Q: What does r2SCAN give for migration of Mg along a Σ3 [1-10](111) symmetric tilt grain boundary in fcc-Cu (remark: this method missed its lab check)?
A: The migration barrier of the Mg_Cu–V_Cu complex in the [1-10] direction is 0.76 eV and the migration barrier of the Mg_Cu–V_Cu complex in the [11-2] direction is 0.76 eV.

Q: What does r2SCAN give for Mg diffusion along the coincidence interface of Cu(111) with Al-terminated α-Al$_{2}$O$_{3}$(0001) (matched at 13:4 surface cells, rotated by 13.9°, Al2O3 strained by -4.2% and -4.2%) (remark: this method missed its lab check; an idealized interface; metastable, as the host can rebuild around the defect; the cell's two interfaces act on each other across the thin layer)?
A: The migration barrier of the Mg_Cu–V_Cu complex in the [-101] direction is 1.62 eV, the migration barrier of the Mg_Cu–V_Cu complex in the [1-21] direction is 1.62 eV, the barrier to magnesium migration by an interstitial or interstitialcy mechanism along [-101] is 1.31 eV and the barrier to magnesium migration by an interstitial or interstitialcy mechanism along [1-21] is 1.31 eV.